Calculated properties

According to r2SCAN meta-GGA, BaMgBe2B2O6F2 in #165 has a fluorine 2p occupation number per atom of 5.7 and a fluorine 2p band centre (filled states only, valence band top at zero) of -3.22 eV. According to r2SCAN+U, hematophanite-type Fe3Pb4O8Br has an oxygen 2p occupation number per atom of 5.1, an oxygen 2p band centre (filled states only, valence band top at zero) of -2.92 eV, a bromine 4p occupation number per atom of 5.5 and a bromine 4p band centre (filled states only, valence band top at zero) of -1.94 eV. According to r2SCAN meta-GGA, PtNa3H4 in #63 has a platinum 5d occupation number per atom of 9.1, a platinum 5d band centre (filled states only, Fermi level at zero) of -4.56 eV, a hydrogen 1s occupation number per atom of 1.3 and a hydrogen 1s band centre (filled states only, Fermi level at zero) of -5.94 eV. At the r2SCAN meta-GGA level, PaRhTlS3 in #63 shows a protactinium 5f occupation number per atom of 1.7, a protactinium 5f band centre (filled states only, Fermi level at zero) of -1.77 eV, a sulfur 3p occupation number per atom of 4.3 and a sulfur 3p band centre (filled states only, Fermi level at zero) of -3.74 eV. According to r2SCAN+rVV10, Bi2PtRhBa in #11 has a barium 5p occupation number per atom of 6.0, a barium 5p band centre (filled states only, Fermi level at zero) of -13.71 eV, a rhodium 4d occupation number per atom of 8.6, a rhodium 4d band centre (filled states only, Fermi level at zero) of -2.07 eV, a platinum 5d occupation number per atom of 9.2 and a platinum 5d band centre (filled states only, Fermi level at zero) of -3.25 eV. According to r2SCAN+rVV10, K2NaRhCl6 in P-3m1 has a potassium 3p occupation number per atom of 6.0, a potassium 3p band centre (filled states only, valence band top at zero) of -12.44 eV, a rhodium 4d occupation number per atom of 7.6, a rhodium 4d band centre (filled states only, valence band top at zero) of -1.95 eV, a chlorine 3p occupation number per atom of 5.5 and a chlorine 3p band centre (filled states only, valence band top at zero) of -2.41 eV. According to r2SCAN meta-GGA, Sn2Ga3ZnY3 in #189 has an yttrium 4d occupation number per atom of 2.2, an yttrium 4d band centre (filled states only, Fermi level at zero) of -2.47 eV, a zinc 3d occupation number per atom of 9.9, a zinc 3d band centre (filled states only, Fermi level at zero) of -8.06 eV, a gallium 4s occupation number per atom of 1.2 and a gallium 4s band centre (filled states only, Fermi level at zero) of -6.47 eV. At the r2SCAN+rVV10 level, BaTeSe3 in #14 shows a barium 5p occupation number per atom of 6.0, a barium 5p band centre (filled states only, Fermi level at zero) of -12.98 eV, a tellurium 5s occupation number per atom of 1.9, a tellurium 5s band centre (filled states only, Fermi level at zero) of -11.58 eV, a tellurium 5p occupation number per atom of 3.5 and a selenium 4p occupation number per atom of 4.7. According to r2SCAN+U, PuAgCl6 in #148 has a silver 4d occupation number per atom of 9.8, a silver 4d band centre (filled states only, valence band top at zero) of -1.99 eV, a plutonium 6d occupation number per atom of 2.4, a plutonium 5f occupation number per atom of 4.8, a plutonium 5f band centre (filled states only, valence band top at zero) of -2.13 eV and a chlorine 3p occupation number per atom of 5.3. According to r2SCAN meta-GGA, AlNiPt2 in #65 has a platinum 5d occupation number per atom of 9.0, a platinum 5d band centre (filled states only, Fermi level at zero) of -4.08 eV, a nickel 3d occupation number per atom of 8.8, a nickel 3d band centre (filled states only, Fermi level at zero) of -1.72 eV, an aluminum 3p occupation number per atom of 2.3 and an aluminum 3p band centre (filled states only, Fermi level at zero) of -5.14 eV. According to r2SCAN meta-GGA, Nb3Be3Ga2 in Cmcm has a niobium 4d occupation number per atom of 4.2, a niobium 4d band centre (filled states only, Fermi level at zero) of -1.93 eV, a gallium 4s occupation number per atom of 0.8, a gallium 4s band centre (filled states only, Fermi level at zero) of -7.41 eV, a gallium 4p occupation number per atom of 2.1 and a gallium 4p band centre (filled states only, Fermi level at zero) of -3.28 eV. According to r2SCAN+rVV10, RaAl2Se4 in I422 has an aluminum 3p occupation number per atom of 1.7, a selenium 4p occupation number per atom of 4.8 and a selenium 4p band centre (filled states only, valence band top at zero) of -1.54 eV. According to r2SCAN meta-GGA, Ir6MnSc5 in #71 has a scandium 3d occupation number per atom of 1.9, a scandium 3d band centre (filled states only, Fermi level at zero) of -2.87 eV, a manganese 3d occupation number per atom of 5.5, a manganese 3d band centre (filled states only, Fermi level at zero) of -2.89 eV, an iridium 5d occupation number per atom of 8.1 and an iridium 5d band centre (filled states only, Fermi level at zero) of -2.88 eV. According to r2SCAN meta-GGA, BaScO5As in #15 has an arsenic 4p occupation number per atom of 1.2, an arsenic 4p band centre (filled states only, valence band top at zero) of -5.24 eV, an oxygen 2p occupation number per atom of 5.1 and an oxygen 2p band centre (filled states only, valence band top at zero) of -2.53 eV. At the r2SCAN meta-GGA level, CaMg7Si8O24 in P1 shows a silicon 3p occupation number per atom of 0.9, a silicon 3p band centre (filled states only, valence band top at zero) of -4.34 eV, an oxygen 2p occupation number per atom of 5.3 and an oxygen 2p band centre (filled states only, valence band top at zero) of -2.53 eV. According to r2SCAN+rVV10, Cs2Mn3Te4 in Ibam has a cesium 5p occupation number per atom of 6.0, a cesium 5p band centre (filled states only, valence band top at zero) of -8.51 eV, a manganese 3d occupation number per atom of 5.4, a manganese 3d band centre (filled states only, valence band top at zero) of -2.71 eV, a tellurium 5s occupation number per atom of 1.8 and a tellurium 5s band centre (filled states only, valence band top at zero) of -10.46 eV. According to r2SCAN meta-GGA, xenotime-type DyAsO4 has an oxygen 2p occupation number per atom of 4.9 and an oxygen 2p band centre (filled states only, valence band top at zero) of -1.97 eV. According to r2SCAN+rVV10, C14H12Br2O2 in #2 has a carbon 2p occupation number per atom of 2.7, a carbon 2p band centre (filled states only, valence band top at zero) of -5.01 eV, a hydrogen 1s occupation number per atom of 0.7, a hydrogen 1s band centre (filled states only, valence band top at zero) of -5.33 eV, an oxygen 2p occupation number per atom of 4.5 and an oxygen 2p band centre (filled states only, valence band top at zero) of -4.16 eV. According to r2SCAN meta-GGA, Ga3Ba3N5 in #15 has a nitrogen 2p occupation number per atom of 4.4 and a nitrogen 2p band centre (filled states only, valence band top at zero) of -1.77 eV. According to r2SCAN meta-GGA, LaPS in #62 has a lanthanum 5d occupation number per atom of 1.9, a lanthanum 4f occupation number per atom of 0.2, a lanthanum 4f band centre (filled states only, valence band top at zero) of -1.99 eV, a phosphorus 3p occupation number per atom of 3.5, a sulfur 3p occupation number per atom of 4.7 and a sulfur 3p band centre (filled states only, valence band top at zero) of -2.68 eV. According to r2SCAN+rVV10, AuRb3S2 in #167 has a rubidium 4p occupation number per atom of 6.0, a rubidium 4p band centre (filled states only, valence band top at zero) of -10.73 eV, a gold 5d occupation number per atom of 9.6, a gold 5d band centre (filled states only, valence band top at zero) of -3.14 eV, a sulfur 3p occupation number per atom of 5.2 and a sulfur 3p band centre (filled states only, valence band top at zero) of -1.26 eV. At the r2SCAN meta-GGA level, Al11RuLa in #12 shows a lanthanum 5d occupation number per atom of 2.4, a lanthanum 5d band centre (filled states only, Fermi level at zero) of -2.72 eV, a lanthanum 4f occupation number per atom of 0.2, a lanthanum 4f band centre (filled states only, Fermi level at zero) of -1.34 eV, a ruthenium 4d occupation number per atom of 7.7 and a ruthenium 4d band centre (filled states only, Fermi level at zero) of -2.89 eV. According to r2SCAN+U, UInRbBr6 in #163 has a rubidium 4p occupation number per atom of 6.0, a rubidium 4p band centre (filled states only, valence band top at zero) of -10.30 eV, an indium 5s occupation number per atom of 1.9, an indium 5s band centre (filled states only, valence band top at zero) of -2.08 eV, an indium 5p occupation number per atom of 0.8 and a uranium 6d occupation number per atom of 2.2. At the r2SCAN meta-GGA level, InZnAg14 in #38 shows an indium 5p occupation number per atom of 2.9 and an indium 5p band centre (filled states only, Fermi level at zero) of -3.43 eV. At the r2SCAN meta-GGA level, ordered Cs0.5Rb1.5CdGe in #6 shows a cesium 5p occupation number per atom of 6.0, a cesium 5p band centre (filled states only, valence band top at zero) of -10.10 eV, a rubidium 4p occupation number per atom of 6.0, a rubidium 4p band centre (filled states only, valence band top at zero) of -12.75 eV, a cadmium 4d occupation number per atom of 10 and a cadmium 4d band centre (filled states only, valence band top at zero) of -8.80 eV. At the r2SCAN meta-GGA level, VLaN2 in #5 shows a nitrogen 2p occupation number per atom of 4.0 and a nitrogen 2p band centre (filled states only, Fermi level at zero) of -4.51 eV. At the r2SCAN meta-GGA level, EuLiP3O9 in #2 shows an oxygen 2p occupation number per atom of 4.6 and an oxygen 2p band centre (filled states only, valence band top at zero) of -7.80 eV. According to r2SCAN meta-GGA, RaTiGe3O9 in P-6c2 has an oxygen 2p occupation number per atom of 5.0 and an oxygen 2p band centre (filled states only, valence band top at zero) of -2.21 eV. According to r2SCAN meta-GGA, Rb2BrClF8 in Immm has a fluorine 2p occupation number per atom of 5.5 and a fluorine 2p band centre (filled states only, valence band top at zero) of -3.00 eV. According to r2SCAN+rVV10, CdHg2K2Se4 in #12 has a selenium 4p occupation number per atom of 5.1 and a selenium 4p band centre (filled states only, valence band top at zero) of -2.02 eV. According to r2SCAN+rVV10, As2Te in P-3m1 has an arsenic 4s occupation number per atom of 1.8, an arsenic 4s band centre (filled states only, Fermi level at zero) of -11.24 eV, an arsenic 4p occupation number per atom of 3.1, an arsenic 4p band centre (filled states only, Fermi level at zero) of -4.27 eV, a tellurium 5s occupation number per atom of 1.9 and a tellurium 5s band centre (filled states only, Fermi level at zero) of -11.76 eV. At the r2SCAN meta-GGA level, Nb2ScC2 in #15 shows a scandium 3d occupation number per atom of 1.8, a scandium 3d band centre (filled states only, Fermi level at zero) of -2.44 eV, a niobium 4d occupation number per atom of 4.0, a niobium 4d band centre (filled states only, Fermi level at zero) of -2.95 eV, a carbon 2p occupation number per atom of 3.3 and a carbon 2p band centre (filled states only, Fermi level at zero) of -3.66 eV.